Simulation summary

We ran LDA on Ga2B2AsBi3 [C2, No. 5] (remark: doubtful: it includes the strain energy of another functional's geometry) and found that its energy of mixing from Ga4AsBi3 and B4AsBi3 in the I-42m structure is 59.89 meV/atom.